Relaxed structures from a DFT study of B at the Σ27 (115)[1-10] symmetric tilt grain boundary in fcc Cu

They can include metastable forms and reference structures, such as a clean host or a free molecule. Learned potentials proposed many of the starting structures, and made any amorphous part.

A periodic cell (BCu216), relaxed in r2SCAN with the first 30 atoms held:
217
Lattice="7.5851 0 0 0 13.1378 0 0 0 24.9664" pbc="T T T"
Cu 0 7.559 0.283
Cu 2.528 7.559 0.283
Cu 5.057 7.559 0.283
Cu 1.264 2.945 0.716
Cu 3.793 2.945 0.716
Cu 6.321 2.945 0.716
Cu 1.264 5.498 1.005
Cu 3.793 5.498 1.005
Cu 6.321 5.498 1.005
Cu 0 10.713 0.956
Cu 2.528 10.713 0.956
Cu 5.057 10.713 0.956
Cu 1.264 12.79 1.396
Cu 3.793 12.79 1.396
Cu 6.321 12.79 1.396
Cu 1.264 6.221 23.57
Cu 3.793 6.221 23.57
Cu 6.321 6.221 23.57
Cu 0 4.144 24.01
Cu 2.528 4.144 24.01
Cu 5.057 4.144 24.01
Cu 1.264 12.067 23.961
Cu 3.793 12.067 23.961
Cu 6.321 12.067 23.961
Cu 1.264 9.514 24.25
Cu 3.793 9.514 24.25
Cu 6.321 9.514 24.25
Cu 0 0.99 24.683
Cu 2.528 0.99 24.683
Cu 5.057 0.99 24.683
Cu 1.262 8.722 2.037
Cu 3.791 8.72 2.038
Cu 6.319 8.722 2.037
Cu 0.002 1.592 2.285
Cu 2.532 1.59 2.284
Cu 5.059 1.59 2.284
Cu 2.525 4.086 2.625
Cu 5.057 4.087 2.624
Cu 7.584 4.091 2.627
Cu 2.52 6.68 2.994
Cu 5.056 6.682 2.995
Cu 7.581 6.686 2.999
Cu 1.263 10.976 3.088
Cu 3.792 10.974 3.091
Cu 6.321 10.977 3.088
Cu 1.264 0.135 3.812
Cu 3.794 0.133 3.815
Cu 6.323 0.135 3.813
Cu 1.26 2.55 4.225
Cu 3.79 2.544 4.228
Cu 6.318 2.549 4.226
Cu 2.519 9.15 4.178
Cu 5.056 9.15 4.179
Cu 7.58 9.151 4.179
Cu 1.257 4.985 4.589
Cu 3.786 4.975 4.577
Cu 6.317 4.985 4.588
Cu 1.246 7.343 5.238
Cu 3.781 7.333 5.199
Cu 6.318 7.344 5.238
Cu 2.519 11.638 5.161
Cu 5.059 11.638 5.161
Cu 7.581 11.635 5.162
Cu 2.518 0.923 5.803
Cu 5.056 0.922 5.803
Cu 7.579 0.918 5.804
Cu 2.518 3.3 6.23
Cu 5.047 3.298 6.231
Cu 7.575 3.294 6.233
Cu 3.783 9.888 6.232
Cu 1.248 9.87 6.255
Cu 6.318 9.869 6.255
Cu 2.526 5.677 6.637
Cu 5.033 5.675 6.635
Cu 7.571 5.672 6.659
Cu 1.253 12.404 7.232
Cu 3.784 12.422 7.221
Cu 6.316 12.406 7.233
Cu 2.534 8.102 7.275
Cu 5.02 8.101 7.274
Cu 7.568 8.091 7.356
Cu 1.248 1.615 7.876
Cu 3.779 1.627 7.869
Cu 6.31 1.616 7.876
Cu 1.248 4.039 8.241
Cu 6.301 4.037 8.243
Cu 3.776 4.055 8.234
Cu 2.527 10.63 8.298
Cu 5.03 10.633 8.299
Cu 7.57 10.623 8.323
Cu 1.328 6.437 8.627
Cu 6.219 6.433 8.626
Cu 3.774 6.459 8.658
Cu 1.328 8.816 9.368
Cu 3.772 8.768 9.377
Cu 6.215 8.814 9.366
Cu 2.516 13.056 9.465
Cu 5.04 13.057 9.467
Cu 7.571 13.07 9.477
Cu 2.51 2.489 9.846
Cu 5.038 2.489 9.846
B 7.564 7.382 9.8
Cu 7.567 2.525 9.853
Cu 2.526 4.969 10.197
Cu 5.013 4.968 10.197
Cu 7.563 5.06 10.19
Cu 3.775 11.018 10.447
Cu 1.248 11.03 10.458
Cu 6.303 11.031 10.457
Cu 3.77 6.921 11.109
Cu 1.339 6.899 11.188
Cu 6.202 6.899 11.187
Cu 1.25 1.084 11.478
Cu 3.777 1.072 11.477
Cu 6.304 1.087 11.48
Cu 2.527 9.034 11.535
Cu 5.011 9.033 11.535
Cu 7.56 8.964 11.482
Cu 1.232 3.645 11.758
Cu 3.767 3.61 11.768
Cu 6.304 3.645 11.758
Cu 2.512 12.157 12.218
Cu 5.038 12.158 12.218
Cu 7.567 12.166 12.215
Cu 2.526 5.548 12.823
Cu 5.018 5.547 12.822
Cu 7.565 5.575 12.819
Cu 1.225 10.188 13.191
Cu 3.768 10.207 13.227
Cu 6.309 10.188 13.191
Cu 2.499 2.468 13.459
Cu 5.035 2.467 13.458
Cu 7.56 2.469 13.454
Cu 1.252 7.637 13.54
Cu 3.776 7.648 13.492
Cu 6.3 7.638 13.538
Cu 1.243 0.381 13.88
Cu 3.772 0.378 13.883
Cu 6.301 0.381 13.881
Cu 1.243 4.442 14.578
Cu 3.773 4.428 14.593
Cu 6.303 4.442 14.578
Cu 2.493 11.568 14.769
Cu 5.038 11.567 14.77
Cu 7.558 11.566 14.766
Cu 2.513 9.072 15.13
Cu 5.038 9.072 15.129
Cu 7.568 9.073 15.129
Cu 2.52 6.482 15.514
Cu 5.038 6.482 15.514
Cu 7.572 6.482 15.521
Cu 1.241 2.178 15.587
Cu 3.769 2.17 15.59
Cu 6.298 2.178 15.587
Cu 1.235 13.022 16.304
Cu 3.765 13.016 16.304
Cu 6.295 13.022 16.304
Cu 2.51 3.991 16.706
Cu 5.043 3.991 16.706
Cu 7.569 3.997 16.701
Cu 1.245 10.616 16.723
Cu 3.774 10.616 16.723
Cu 6.303 10.617 16.723
Cu 1.254 8.182 17.096
Cu 3.782 8.181 17.098
Cu 6.309 8.181 17.096
Cu 2.508 1.514 17.663
Cu 5.036 1.516 17.662
Cu 7.565 1.518 17.662
Cu 1.257 5.819 17.728
Cu 3.785 5.818 17.73
Cu 6.311 5.819 17.727
Cu 2.509 12.245 18.304
Cu 5.039 12.246 18.305
Cu 7.567 12.246 18.305
Cu 2.518 9.862 18.728
Cu 5.046 9.863 18.728
Cu 7.575 9.862 18.728
Cu 1.252 3.274 18.758
Cu 3.781 3.274 18.756
Cu 6.311 3.275 18.758
Cu 2.524 7.477 19.157
Cu 5.053 7.478 19.156
Cu 7.582 7.477 19.156
Cu 1.249 0.764 19.742
Cu 3.778 0.762 19.742
Cu 6.306 0.764 19.742
Cu 2.526 5.059 19.802
Cu 5.054 5.059 19.802
Cu 7.583 5.06 19.801
Cu 1.255 11.544 20.368
Cu 3.783 11.544 20.367
Cu 6.311 11.544 20.367
Cu 1.261 9.11 20.732
Cu 3.789 9.11 20.732
Cu 6.317 9.11 20.732
Cu 2.522 2.564 20.812
Cu 5.049 2.565 20.811
Cu 7.578 2.564 20.814
Cu 3.797 6.699 21.149
Cu 6.325 6.699 21.15
Cu 1.269 6.699 21.15
Cu 1.264 4.404 21.878
Cu 3.792 4.405 21.878
Cu 6.32 4.404 21.879
Cu 2.521 0.106 21.969
Cu 5.049 0.106 21.97
Cu 7.578 0.106 21.971
Cu 2.526 10.655 22.334
Cu 5.053 10.655 22.334
Cu 7.582 10.655 22.333
Cu 0.004 8.159 22.679
Cu 2.532 8.159 22.679
Cu 5.06 8.159 22.679
Cu 1.262 2.15 22.94
Cu 3.789 2.15 22.94
Cu 6.317 2.149 22.94

A periodic cell (BCu216), relaxed in r2SCAN with the first 30 atoms held:
217
Lattice="7.5851 0 0 0 13.1378 0 0 0 24.9664" pbc="T T T"
Cu 0 7.559 0.283
Cu 2.528 7.559 0.283
Cu 5.057 7.559 0.283
Cu 1.264 2.945 0.716
Cu 3.793 2.945 0.716
Cu 6.321 2.945 0.716
Cu 1.264 5.498 1.005
Cu 3.793 5.498 1.005
Cu 6.321 5.498 1.005
Cu 0 10.713 0.956
Cu 2.528 10.713 0.956
Cu 5.057 10.713 0.956
Cu 1.264 12.79 1.396
Cu 3.793 12.79 1.396
Cu 6.321 12.79 1.396
Cu 1.264 6.221 23.57
Cu 3.793 6.221 23.57
Cu 6.321 6.221 23.57
Cu 0 4.144 24.01
Cu 2.528 4.144 24.01
Cu 5.057 4.144 24.01
Cu 1.264 12.067 23.961
Cu 3.793 12.067 23.961
Cu 6.321 12.067 23.961
Cu 1.264 9.514 24.25
Cu 3.793 9.514 24.25
Cu 6.321 9.514 24.25
Cu 0 0.99 24.683
Cu 2.528 0.99 24.683
Cu 5.057 0.99 24.683
Cu 1.262 8.685 2.03
Cu 3.79 8.685 2.028
Cu 6.319 8.686 2.029
Cu 0.003 1.584 2.285
Cu 2.532 1.583 2.285
Cu 5.061 1.582 2.285
Cu 2.527 4.082 2.643
Cu 5.055 4.082 2.643
Cu 7.583 4.083 2.642
Cu 2.523 6.653 3.034
Cu 5.051 6.654 3.034
Cu 7.579 6.654 3.035
Cu 1.263 10.919 3.058
Cu 3.792 10.92 3.058
Cu 6.32 10.92 3.059
Cu 1.265 0.078 3.786
Cu 3.795 0.078 3.788
Cu 6.324 0.079 3.788
Cu 1.262 2.508 4.226
Cu 3.791 2.508 4.226
Cu 6.319 2.508 4.227
Cu 2.524 9.078 4.163
Cu 5.051 9.079 4.163
Cu 7.579 9.08 4.166
Cu 1.257 4.946 4.63
Cu 3.786 4.946 4.631
Cu 6.314 4.946 4.631
Cu 2.525 11.526 5.098
Cu 5.055 11.527 5.098
Cu 7.583 11.528 5.101
Cu 1.252 7.299 5.292
Cu 3.781 7.298 5.295
Cu 6.308 7.299 5.293
Cu 2.521 0.83 5.752
Cu 5.054 0.831 5.752
Cu 7.581 0.831 5.755
Cu 2.517 3.236 6.232
Cu 5.049 3.235 6.232
Cu 7.575 3.234 6.234
Cu 1.257 9.768 6.246
Cu 3.784 9.768 6.245
Cu 6.31 9.768 6.246
Cu 2.512 5.624 6.715
Cu 5.044 5.624 6.717
Cu 7.57 5.624 6.714
Cu 1.259 12.242 7.127
Cu 3.785 12.243 7.121
Cu 6.311 12.242 7.126
Cu 2.511 8.024 7.404
Cu 5.04 8.025 7.404
Cu 7.568 8.024 7.404
Cu 1.252 1.501 7.783
Cu 3.779 1.511 7.766
Cu 6.308 1.503 7.781
Cu 3.775 3.973 8.241
Cu 1.243 3.96 8.251
Cu 6.307 3.96 8.251
Cu 2.516 10.474 8.337
Cu 5.042 10.474 8.338
Cu 7.571 10.467 8.334
Cu 1.241 6.359 8.748
Cu 6.3 6.36 8.749
Cu 3.771 6.363 8.752
Cu 7.571 12.848 9.219
Cu 2.534 12.865 9.236
Cu 5.023 12.865 9.234
Cu 1.246 8.67 9.495
Cu 3.772 8.671 9.497
Cu 6.298 8.672 9.495
Cu 5.027 2.349 9.718
Cu 7.567 2.327 9.737
Cu 2.524 2.352 9.72
Cu 2.494 4.835 10.251
Cu 5.042 4.834 10.252
Cu 7.56 4.836 10.26
Cu 1.247 10.964 10.516
Cu 3.777 10.952 10.511
Cu 6.305 10.965 10.518
Cu 1.302 0.704 11.108
Cu 6.25 0.698 11.11
Cu 3.777 0.798 11.217
Cu 1.246 6.812 11.17
Cu 3.775 6.809 11.169
Cu 6.302 6.813 11.171
Cu 2.507 8.898 11.632
Cu 5.035 8.899 11.633
Cu 7.564 8.903 11.627
Cu 1.245 3.239 11.698
Cu 6.291 3.229 11.696
Cu 3.768 3.29 11.675
B 7.571 1.616 12.344
Cu 2.529 12.109 12.306
Cu 5.019 12.107 12.309
Cu 7.568 12.151 12.313
Cu 2.509 5.317 12.736
Cu 5.046 5.315 12.736
Cu 7.569 5.342 12.748
Cu 1.237 10.177 13.245
Cu 6.303 10.178 13.245
Cu 3.769 10.155 13.261
Cu 1.25 7.495 13.588
Cu 3.777 7.482 13.587
Cu 6.303 7.498 13.587
Cu 2.527 2.903 13.716
Cu 5.014 2.903 13.716
Cu 1.266 0.688 13.757
Cu 3.778 0.656 13.786
Cu 6.29 0.69 13.761
Cu 7.561 2.998 13.793
Cu 2.502 11.715 14.716
Cu 5.038 11.714 14.718
Cu 7.561 11.706 14.728
Cu 1.261 4.83 14.816
Cu 3.777 4.805 14.801
Cu 6.292 4.83 14.819
Cu 2.509 9.145 15.138
Cu 5.042 9.146 15.138
Cu 7.568 9.148 15.137
Cu 1.261 2.348 15.714
Cu 3.774 2.341 15.7
Cu 6.285 2.348 15.717
Cu 2.522 6.725 15.723
Cu 5.037 6.728 15.723
Cu 7.573 6.73 15.716
Cu 1.243 0.022 16.238
Cu 3.769 0.019 16.241
Cu 6.294 0.021 16.241
Cu 1.249 10.754 16.691
Cu 3.776 10.752 16.687
Cu 6.303 10.753 16.692
Cu 7.573 4.113 16.837
Cu 2.521 4.117 16.853
Cu 5.037 4.117 16.854
Cu 1.254 8.364 17.184
Cu 3.782 8.368 17.189
Cu 6.311 8.364 17.184
Cu 2.514 1.58 17.71
Cu 5.037 1.58 17.711
Cu 7.569 1.58 17.706
Cu 1.257 5.96 17.802
Cu 3.787 5.962 17.809
Cu 6.315 5.959 17.802
Cu 2.515 12.337 18.273
Cu 5.038 12.337 18.275
Cu 7.57 12.338 18.269
Cu 2.519 9.98 18.745
Cu 5.05 9.98 18.745
Cu 7.577 9.979 18.744
Cu 1.254 3.307 18.841
Cu 3.783 3.305 18.849
Cu 6.313 3.307 18.841
Cu 2.525 7.586 19.211
Cu 5.056 7.585 19.211
Cu 7.583 7.586 19.21
Cu 1.252 0.803 19.768
Cu 3.78 0.802 19.772
Cu 6.308 0.803 19.767
Cu 2.527 5.121 19.814
Cu 5.056 5.121 19.814
Cu 7.584 5.121 19.812
Cu 1.257 11.601 20.366
Cu 3.786 11.6 20.371
Cu 6.314 11.601 20.366
Cu 3.792 9.171 20.749
Cu 1.264 9.171 20.751
Cu 6.32 9.171 20.751
Cu 2.522 2.578 20.864
Cu 5.053 2.579 20.864
Cu 7.58 2.579 20.862
Cu 1.27 6.738 21.162
Cu 3.798 6.738 21.162
Cu 6.328 6.738 21.161
Cu 1.264 4.433 21.876
Cu 3.793 4.432 21.877
Cu 6.321 4.433 21.876
Cu 2.521 0.131 21.994
Cu 5.051 0.131 21.993
Cu 7.578 0.131 21.992
Cu 2.526 10.682 22.338
Cu 5.055 10.682 22.338
Cu 7.584 10.683 22.336
Cu 0.004 8.175 22.683
Cu 2.533 8.175 22.683
Cu 5.061 8.175 22.682
Cu 1.261 2.171 22.967
Cu 3.79 2.171 22.968
Cu 6.319 2.171 22.967

A periodic cell (BCu216), relaxed in r2SCAN with the first 30 atoms held:
217
Lattice="7.5851 0 0 0 13.1378 0 0 0 24.9664" pbc="T T T"
Cu 0 7.559 0.283
Cu 2.528 7.559 0.283
Cu 5.057 7.559 0.283
Cu 1.264 2.945 0.716
Cu 3.793 2.945 0.716
Cu 6.321 2.945 0.716
Cu 1.264 5.498 1.005
Cu 3.793 5.498 1.005
Cu 6.321 5.498 1.005
Cu 0 10.713 0.956
Cu 2.528 10.713 0.956
Cu 5.057 10.713 0.956
Cu 1.264 12.79 1.396
Cu 3.793 12.79 1.396
Cu 6.321 12.79 1.396
Cu 1.264 6.221 23.57
Cu 3.793 6.221 23.57
Cu 6.321 6.221 23.57
Cu 0 4.144 24.01
Cu 2.528 4.144 24.01
Cu 5.057 4.144 24.01
Cu 1.264 12.067 23.961
Cu 3.793 12.067 23.961
Cu 6.321 12.067 23.961
Cu 1.264 9.514 24.25
Cu 3.793 9.514 24.25
Cu 6.321 9.514 24.25
Cu 0 0.99 24.683
Cu 2.528 0.99 24.683
Cu 5.057 0.99 24.683
Cu 1.263 8.713 2.027
Cu 3.791 8.713 2.028
Cu 6.318 8.712 2.029
Cu 0.002 1.59 2.283
Cu 2.53 1.59 2.283
Cu 5.061 1.591 2.282
Cu 2.522 4.091 2.632
Cu 5.052 4.092 2.632
Cu 7.578 4.09 2.632
Cu 2.521 6.68 3.008
Cu 5.049 6.68 3.009
Cu 7.578 6.678 3.008
Cu 1.267 10.96 3.074
Cu 3.797 10.96 3.069
Cu 6.322 10.958 3.074
Cu 1.27 0.12 3.804
Cu 3.8 0.122 3.796
Cu 6.327 0.119 3.802
Cu 1.254 2.541 4.223
Cu 3.784 2.544 4.219
Cu 6.311 2.539 4.224
Cu 2.528 9.131 4.162
Cu 5.05 9.13 4.165
Cu 7.583 9.126 4.159
Cu 1.249 4.981 4.601
Cu 3.778 4.984 4.6
Cu 6.306 4.978 4.603
Cu 0.003 11.598 5.125
Cu 2.545 11.602 5.122
Cu 5.054 11.604 5.129
Cu 1.254 7.339 5.248
Cu 6.308 7.335 5.247
Cu 3.779 7.34 5.253
Cu 2.535 0.899 5.774
Cu 5.046 0.899 5.778
Cu 7.58 0.895 5.782
Cu 2.502 3.292 6.221
Cu 5.026 3.292 6.223
Cu 7.556 3.293 6.223
Cu 1.266 9.843 6.228
Cu 6.312 9.838 6.224
Cu 3.787 9.851 6.247
Cu 2.504 5.675 6.674
Cu 5.032 5.675 6.672
Cu 7.566 5.676 6.672
Cu 1.3 12.34 7.137
Cu 6.309 12.34 7.157
Cu 3.809 12.362 7.218
Cu 2.513 8.094 7.343
Cu 5.042 8.086 7.338
Cu 7.572 8.087 7.334
Cu 1.25 1.614 7.803
Cu 3.767 1.591 7.845
Cu 6.276 1.601 7.811
Cu 1.219 4.03 8.238
Cu 3.743 4.03 8.234
Cu 6.276 4.025 8.233
Cu 7.58 10.545 8.28
Cu 2.521 10.578 8.329
Cu 5.054 10.555 8.319
Cu 3.764 6.445 8.677
Cu 6.3 6.427 8.669
Cu 1.242 6.452 8.683
Cu 0.07 13.002 9.151
Cu 3.781 8.738 9.425
Cu 6.311 8.698 9.42
Cu 1.247 8.758 9.433
Cu 2.57 13.015 9.402
Cu 5.106 13.04 9.484
Cu 2.436 2.439 9.812
Cu 7.482 2.45 9.817
Cu 4.97 2.487 9.816
Cu 2.494 4.957 10.194
Cu 5.017 4.981 10.18
Cu 7.568 4.966 10.183
Cu 6.317 10.885 10.473
Cu 3.772 10.983 10.482
Cu 1.24 11.053 10.467
B 6.68 12.833 10.866
Cu 1.25 6.904 11.112
Cu 3.757 6.898 11.111
Cu 6.304 6.88 11.121
Cu 1.035 0.871 11.347
Cu 3.597 1.073 11.479
Cu 5.042 8.95 11.566
Cu 2.511 8.996 11.555
Cu 7.575 8.966 11.579
Cu 6.087 1.361 11.711
Cu 1.225 3.517 11.707
Cu 3.769 3.575 11.729
Cu 6.289 3.726 11.781
Cu 5.087 12.205 12.203
Cu 2.534 12.124 12.271
Cu 0.021 12.011 12.421
Cu 0.004 5.545 12.785
Cu 2.504 5.5 12.759
Cu 5.012 5.564 12.8
Cu 3.795 10.196 13.222
Cu 1.273 10.115 13.29
Cu 6.295 10.125 13.274
Cu 2.501 2.561 13.511
Cu 7.553 2.574 13.522
Cu 1.261 7.586 13.541
Cu 3.769 7.624 13.523
Cu 6.311 7.592 13.544
Cu 5.019 2.623 13.568
Cu 1.289 0.45 13.867
Cu 3.822 0.448 13.874
Cu 6.35 0.442 13.954
Cu 1.248 4.524 14.626
Cu 3.76 4.54 14.638
Cu 6.305 4.545 14.626
Cu 2.523 11.602 14.767
Cu 5.05 11.6 14.764
Cu 7.582 11.564 14.825
Cu 2.53 9.072 15.163
Cu 5.04 9.071 15.153
Cu 7.575 9.051 15.167
Cu 1.234 2.22 15.613
Cu 3.753 2.221 15.627
Cu 6.294 2.228 15.638
Cu 2.514 6.536 15.576
Cu 5.039 6.535 15.569
Cu 7.576 6.522 15.579
Cu 6.301 13.045 16.328
Cu 1.249 13.056 16.3
Cu 3.776 13.054 16.301
Cu 2.507 4.028 16.74
Cu 5.037 4.031 16.73
Cu 7.571 4.032 16.735
Cu 1.267 10.64 16.742
Cu 3.785 10.648 16.73
Cu 6.305 10.634 16.738
Cu 1.258 8.216 17.14
Cu 3.788 8.22 17.14
Cu 6.31 8.211 17.137
Cu 2.507 1.535 17.682
Cu 5.034 1.534 17.684
Cu 7.571 1.534 17.683
Cu 1.256 5.848 17.764
Cu 3.783 5.85 17.758
Cu 6.311 5.846 17.759
Cu 2.518 12.269 18.307
Cu 5.042 12.264 18.312
Cu 7.579 12.263 18.309
Cu 5.051 9.885 18.747
Cu 7.582 9.884 18.744
Cu 1.253 3.289 18.778
Cu 3.781 3.29 18.774
Cu 6.31 3.289 18.772
Cu 2.529 9.889 18.75
Cu 2.527 7.501 19.183
Cu 5.055 7.498 19.185
Cu 7.582 7.498 19.183
Cu 1.253 0.772 19.756
Cu 3.78 0.774 19.755
Cu 6.31 0.772 19.753
Cu 2.526 5.073 19.815
Cu 5.055 5.071 19.814
Cu 7.582 5.072 19.815
Cu 1.26 11.557 20.376
Cu 3.787 11.558 20.377
Cu 6.317 11.555 20.375
Cu 1.264 9.122 20.744
Cu 3.794 9.122 20.749
Cu 6.322 9.121 20.745
Cu 2.523 2.571 20.823
Cu 5.052 2.571 20.821
Cu 7.579 2.57 20.823
Cu 1.27 6.706 21.16
Cu 3.797 6.706 21.161
Cu 6.327 6.706 21.161
Cu 1.264 4.409 21.882
Cu 3.792 4.409 21.882
Cu 6.32 4.409 21.883
Cu 2.523 0.113 21.98
Cu 5.051 0.112 21.978
Cu 7.58 0.113 21.979
Cu -0.001 10.66 22.339
Cu 2.527 10.66 22.339
Cu 5.056 10.66 22.339
Cu 0.005 8.162 22.684
Cu 2.532 8.162 22.684
Cu 5.062 8.162 22.685
Cu 1.262 2.154 22.946
Cu 3.792 2.154 22.946
Cu 6.319 2.154 22.945

A periodic cell (BCu216), relaxed in r2SCAN with the first 30 atoms held:
217
Lattice="7.5851 0 0 0 13.1378 0 0 0 24.9664" pbc="T T T"
Cu 0 7.559 0.283
Cu 2.528 7.559 0.283
Cu 5.057 7.559 0.283
Cu 1.264 2.945 0.716
Cu 3.793 2.945 0.716
Cu 6.321 2.945 0.716
Cu 1.264 5.498 1.005
Cu 3.793 5.498 1.005
Cu 6.321 5.498 1.005
Cu 0 10.713 0.956
Cu 2.528 10.713 0.956
Cu 5.057 10.713 0.956
Cu 1.264 12.79 1.396
Cu 3.793 12.79 1.396
Cu 6.321 12.79 1.396
Cu 1.264 6.221 23.57
Cu 3.793 6.221 23.57
Cu 6.321 6.221 23.57
Cu 0 4.144 24.01
Cu 2.528 4.144 24.01
Cu 5.057 4.144 24.01
Cu 1.264 12.067 23.961
Cu 3.793 12.067 23.961
Cu 6.321 12.067 23.961
Cu 1.264 9.514 24.25
Cu 3.793 9.514 24.25
Cu 6.321 9.514 24.25
Cu 0 0.99 24.683
Cu 2.528 0.99 24.683
Cu 5.057 0.99 24.683
Cu 1.262 8.714 2.021
Cu 3.791 8.714 2.024
Cu 6.318 8.715 2.024
Cu 0.004 1.588 2.291
Cu 2.531 1.587 2.29
Cu 5.06 1.593 2.285
Cu 2.527 4.088 2.632
Cu 5.055 4.092 2.632
Cu 7.582 4.088 2.633
Cu 2.522 6.678 3.006
Cu 5.05 6.676 3.006
Cu 7.578 6.677 3.007
Cu 1.263 10.961 3.078
Cu 3.8 10.965 3.079
Cu 6.31 10.966 3.077
Cu 1.267 0.12 3.823
Cu 3.805 0.127 3.812
Cu 6.315 0.129 3.812
Cu 2.526 9.12 4.149
Cu 7.575 9.121 4.149
Cu 1.262 2.542 4.232
Cu 3.792 2.541 4.232
Cu 6.316 2.542 4.232
Cu 5.051 9.128 4.157
Cu 1.256 4.974 4.603
Cu 3.783 4.974 4.604
Cu 6.314 4.976 4.604
Cu 2.551 11.598 5.12
Cu 7.558 11.599 5.117
Cu 1.25 7.331 5.246
Cu 3.782 7.333 5.246
Cu 6.305 7.333 5.247
Cu 5.055 11.623 5.175
Cu 2.54 0.907 5.798
Cu 5.053 0.894 5.829
Cu 7.565 0.907 5.798
Cu 2.516 3.273 6.245
Cu 5.045 3.286 6.239
Cu 7.576 3.275 6.245
Cu 1.254 9.819 6.189
Cu 3.789 9.833 6.223
Cu 6.306 9.833 6.224
Cu 2.513 5.661 6.669
Cu 5.04 5.674 6.672
Cu 7.568 5.663 6.668
Cu 1.257 12.346 7.058
Cu 2.513 8.075 7.333
Cu 5.04 8.089 7.346
Cu 7.566 8.075 7.335
Cu 3.789 12.368 7.272
Cu 6.314 12.368 7.275
Cu 1.251 1.546 7.905
Cu 3.783 1.598 7.893
Cu 6.308 1.599 7.893
Cu 1.246 4.011 8.243
Cu 3.775 4.031 8.241
Cu 6.304 4.032 8.24
Cu 2.536 10.49 8.285
Cu 5.044 10.539 8.329
Cu 7.55 10.485 8.29
Cu 1.242 6.426 8.665
Cu 3.77 6.437 8.672
Cu 6.298 6.438 8.673
B 1.25 11.875 8.958
Cu 3.776 8.71 9.444
Cu 6.3 8.71 9.446
Cu 1.247 8.687 9.451
Cu 5.044 13.038 9.543
Cu 2.579 0.019 9.672
Cu 7.509 0.014 9.679
Cu 2.515 2.528 9.871
Cu 5.039 2.488 9.859
Cu 7.565 2.527 9.871
Cu 2.505 4.984 10.189
Cu 5.034 4.971 10.185
Cu 7.559 4.986 10.19
Cu 3.775 10.961 10.5
Cu 6.3 10.96 10.501
Cu 1.246 10.855 10.651
Cu 1.244 6.874 11.12
Cu 3.779 6.88 11.115
Cu 6.291 6.881 11.117
Cu 1.25 1.194 11.581
Cu 3.79 1.18 11.567
Cu 6.293 1.18 11.567
Cu 2.517 8.913 11.612
Cu 7.554 8.913 11.611
Cu 5.034 8.96 11.578
Cu 1.239 3.689 11.798
Cu 3.77 3.678 11.793
Cu 6.293 3.678 11.793
Cu 2.518 12.232 12.239
Cu 5.039 12.223 12.201
Cu 7.558 12.232 12.241
Cu 2.512 5.595 12.823
Cu 5.036 5.595 12.826
Cu 7.561 5.595 12.822
Cu 1.242 10.232 13.201
Cu 3.77 10.245 13.19
Cu 6.297 10.244 13.19
Cu 2.503 2.524 13.505
Cu 5.032 2.527 13.508
Cu 7.561 2.523 13.505
Cu 1.247 7.643 13.542
Cu 3.778 7.656 13.533
Cu 6.301 7.656 13.532
Cu 1.244 0.425 13.928
Cu 3.776 0.423 13.917
Cu 6.296 0.423 13.917
Cu 1.245 4.491 14.603
Cu 3.772 4.488 14.604
Cu 6.303 4.488 14.604
Cu 2.504 11.598 14.775
Cu 5.032 11.6 14.77
Cu 7.561 11.598 14.775
Cu 2.513 9.104 15.125
Cu 5.041 9.109 15.122
Cu 7.567 9.104 15.126
Cu 2.516 6.521 15.535
Cu 5.043 6.522 15.531
Cu 7.569 6.522 15.536
Cu 1.242 2.215 15.627
Cu 3.77 2.213 15.625
Cu 6.3 2.213 15.625
Cu 1.238 13.046 16.326
Cu 3.766 13.046 16.321
Cu 6.295 13.046 16.321
Cu 2.514 4.03 16.723
Cu 5.042 4.028 16.721
Cu 7.57 4.031 16.722
Cu 1.247 10.642 16.727
Cu 3.776 10.643 16.727
Cu 6.303 10.644 16.727
Cu 1.254 8.213 17.1
Cu 3.783 8.215 17.1
Cu 6.308 8.215 17.101
Cu 2.51 1.534 17.687
Cu 5.038 1.534 17.686
Cu 7.566 1.534 17.687
Cu 1.258 5.851 17.738
Cu 3.787 5.851 17.738
Cu 6.313 5.851 17.737
Cu 2.511 12.262 18.319
Cu 5.039 12.263 18.315
Cu 7.567 12.262 18.318
Cu 2.518 9.882 18.734
Cu 5.047 9.883 18.735
Cu 7.575 9.882 18.733
Cu 1.254 3.296 18.766
Cu 3.783 3.295 18.766
Cu 6.311 3.295 18.766
Cu 2.527 7.5 19.16
Cu 5.055 7.5 19.163
Cu 7.583 7.5 19.161
Cu 1.251 0.774 19.757
Cu 3.779 0.774 19.758
Cu 6.307 0.773 19.759
Cu 2.527 5.078 19.804
Cu 5.055 5.079 19.803
Cu 7.584 5.078 19.803
Cu 1.255 11.555 20.378
Cu 3.784 11.554 20.378
Cu 6.311 11.554 20.378
Cu 1.262 9.12 20.736
Cu 3.79 9.12 20.736
Cu 6.319 9.12 20.737
Cu 2.522 2.577 20.816
Cu 5.051 2.577 20.817
Cu 7.579 2.577 20.816
Cu 1.271 6.71 21.151
Cu 3.798 6.71 21.151
Cu 6.327 6.71 21.152
Cu 1.264 4.414 21.878
Cu 3.793 4.414 21.878
Cu 6.321 4.414 21.878
Cu 2.522 0.113 21.979
Cu 5.05 0.112 21.981
Cu 7.578 0.113 21.978
Cu 2.526 10.657 22.338
Cu 5.054 10.657 22.339
Cu 7.582 10.658 22.338
Cu 0.004 8.162 22.681
Cu 2.532 8.161 22.682
Cu 5.061 8.161 22.681
Cu 1.262 2.155 22.941
Cu 3.79 2.156 22.942
Cu 6.318 2.156 22.943
